ordered Hg0.25Zn0.75S0.5Se0.5 (Pmm2) / PBEsol / lowest optical-branch frequency at the BZ center (negative for an imaginary mode): 28.48 1/cm
AgCo5Cu (I4mm) / SevenNet-0 (machine-learned potential) / lowest optical-branch frequency at the BZ center (negative for an imaginary mode): 58.57 1/cm
AgNb4Ru5 (C2/m) / PET-MAD-S 1.6 (machine-learned potential) / lowest optical-branch frequency at the BZ center (negative for an imaginary mode): 71.55 1/cm
Ti2Br5I (Amm2) / rVV10 / lowest optical-branch frequency at the BZ center (negative for an imaginary mode): 45.58 1/cm
Hg2MgTe3 (P-3m1) / PET-OMat-S (machine-learned potential) / lowest optical-branch frequency at the BZ center (negative for an imaginary mode): -49.32 1/cm
Co2CuNi (P4mm) / r2SCAN / lowest optical-branch frequency at the BZ center (negative for an imaginary mode): 148.4 1/cm
NiTi7 (Im-3m) / HSE06 / lowest optical-branch frequency at the BZ center (negative for an imaginary mode): -260.3 1/cm
As2AuCs4Cu (C2/m) / PET-OMAD-S (machine-learned potential) / lowest optical-branch frequency at the BZ center (negative for an imaginary mode): 34.17 1/cm
Bi2LaMg (I4/mmm) / PBEsol / lowest optical-branch frequency at the BZ center (negative for an imaginary mode): 48.40 1/cm
In2Cu2BiSb (P-4m2) / PET-MAD-S 1.6 (machine-learned potential) / lowest optical-branch frequency at the BZ center (negative for an imaginary mode): 45.44 1/cm
Ge2LaPtSi (I4mm) / PBEsol / lowest optical-branch frequency at the BZ center (negative for an imaginary mode): 89.68 1/cm
Mo5Ta3 (Imm2) / EAM (force field) / lowest optical-branch frequency at the BZ center (negative for an imaginary mode): 84.02 1/cm
Zr3Pd2Si3 (Cmcm) / PET-OMat-S (machine-learned potential) / lowest optical-branch frequency at the BZ center (negative for an imaginary mode): 76.53 1/cm
CoGa5La3 (P-62m) / PET-OMat-S (machine-learned potential) / lowest optical-branch frequency at the BZ center (negative for an imaginary mode): 73.19 1/cm
AuN4Sr8 (R-3m) / MACE-MPA-0 (machine-learned potential) / lowest optical-branch frequency at the BZ center (negative for an imaginary mode): 48.26 1/cm
CdMg3P3Rb (Pmm2) / PBEsol / lowest optical-branch frequency at the BZ center (negative for an imaginary mode): 38.11 1/cm / average high-frequency dielectric constant: 7.601 / long-wavelength refractive index n_∞ averaged over polarisation directions: 2.757
Cd8S5SeTe2 (P2/m) / MACE-MPA-0 (machine-learned potential) / lowest optical-branch frequency at the BZ center (negative for an imaginary mode): -45.60 1/cm
ordered CaMg0.25Zn0.75Ge (Imm2) / SevenNet-0 (machine-learned potential) / lowest optical-branch frequency at the BZ center (negative for an imaginary mode): -69.87 1/cm
Sn2SeTe (P4/mmm) / PET-OMat-S (machine-learned potential) / lowest optical-branch frequency at the BZ center (negative for an imaginary mode): -70.72 1/cm
O4TaY (P-4m2), under 10 GPa / SevenNet-0 (machine-learned potential) / lowest optical-branch frequency at the BZ center (negative for an imaginary mode): -51.83 1/cm
BiHf2NaO6 (C2/m) / PBEsol / lowest optical-branch frequency at the BZ center (negative for an imaginary mode): 12.98 1/cm / average high-frequency dielectric constant: 4.061 / long-wavelength refractive index n_∞ averaged over polarisation directions: 2.015
Ba2NRuZn (P4/mmm) / SevenNet-0 (machine-learned potential) / lowest optical-branch frequency at the BZ center (negative for an imaginary mode): 26.39 1/cm
AlCoPtTi (Pmma) / SevenNet-0 (machine-learned potential) / lowest optical-branch frequency at the BZ center (negative for an imaginary mode): 71.48 1/cm
HfRu4Zn2Ge (P4/mmm) / MACE-MPA-0 (machine-learned potential) / lowest optical-branch frequency at the BZ center (negative for an imaginary mode): 75.88 1/cm